YInS2 [P63/mmc] by PBEsol (remark: without LO-TO splitting) -> highest zone-center phonon frequency 300 cm-1
Mn2B [I4/mcm] by BLYP -> lowest optical phonon at the zone centre (negative if imaginary) 186.9 cm⁻¹
LaScPtSi2 [I-4m2] by PBEsol (remark: without LO-TO splitting) -> highest zone-center phonon frequency 406 cm-1
HfThCl8 [I-4m2], under biaxial strain of +0.5% in the (110) plane by PBEsol -> calculated band gap 3.23 eV
Be6S5O [P31m], (0001)-plane biaxial strain: +1.6%, cell clamped out of plane by PBEsol+D3(BJ) -> energy relative to the unstrained cell 5.545 meV/atom, mean in-plane stress, positive in tension 4.325 GPa
Pb2AlTaO6 [Pmm2] by PBEsol -> transverse speed of sound in a polycrystal 3.330 km/s, elastic Debye temperature 479.0 K
WMo2S4Te2 [Cm] by r2SCAN+D3(BJ) -> static dielectric constant 13.5
Ag4SrPbO4 [C2] by HSE06 -> calculated band gap 2.78 eV
Ga7P4N3 [R3m] by WC (remark: doubtful: it includes the strain energy of another functional's geometry) -> formation energy -0.29 eV/atom
NiCu2 [P-3m1], uniaxially strained by +2.25% along [11-20], zero transverse strain by OFR2 -> density of states within about 0.2 eV of the Fermi level 0.605 states/eV per atom, mean Fermi velocity 4.702 10⁵ m/s, energy relative to the unstrained cell 4.948 meV/atom, uniaxial stress, positive in tension 6.428 GPa
Zr4AuSnC2 [P-6m2] by MACE-MPA-0 (machine-learned potential) -> volume 17.6 Å³/atom
GdPdZn2Al [Imm2] by HSE06 -> formation energy -0.58 eV/atom
Na2Ag2Cl3Br [P4/mmm] by DD-r2SCANH -> calculated band gap 3.81 eV
Y2AuGe [Amm2] by HSE06 -> lowest optical phonon at the zone centre (negative if imaginary) 86.79 cm⁻¹
GeSi6C7 [I-4m2] by PBEsol -> transverse speed of sound in a polycrystal 7.029 km/s, elastic Debye temperature 1051 K
GaAl3As4 [P-43m], under biaxial strain of -3% in the (001) plane by PBEsol -> volume 22.3 Å³/atom
SrMnCoP2 [I-4m2] by MS-B86bl -> calculated band gap 0.00 eV
C15 TaV2, -2% axial strain in the [110] direction by PBEsol -> density of states within about 0.2 eV of the Fermi level 1.427 states/eV per atom, energy relative to the unstrained cell 1.453 meV/atom, uniaxial stress, positive in tension -2.113 GPa
Ag2ZnCl4 [I-4] by r2SCAN -> lattice constant a 5.713 Å, lattice constant c 10.96 Å, density 3.924 g/cm³, mean distance to the nearest neighbour 2.367 Å, mean distance from Ag to its 4 nearest neighbours 2.598 Å
Bi2Sb2S3 [R-3m] by rVV10 -> shear modulus (Hill average) 21.65 GPa, Young's modulus (Hill average) 55.18 GPa, elastic constant C11 87.98 GPa, elastic constant C12 30.40 GPa, elastic constant C13 28.12 GPa, elastic constant C33 42.42 GPa
PbO2 [I41/amd], under biaxial strain of +1.5% in the (100) plane by WC -> density of states within about 0.2 eV of the Fermi level 0.636 states/eV per atom
TeSe3O8 [Pm] by SevenNet-0+D3(BJ) (machine-learned potential) (remark: doubtful: the cell and its end members may not have kept one structure) -> energy of mixing from SeO2 and TeO2 in the Pmc21 structure 6.837 meV/atom
Al3P2As [P3m1] by GFN1-xTB (tight binding) (remark: without LO-TO splitting) -> highest zone-center phonon frequency 414 cm-1
β-MoB, under biaxial strain of +1.2% in the (100) plane by r2SCAN -> longest distance from Mo to its first shell of neighbours 2.549 Å, strain normal to the (100) plane -0.806 %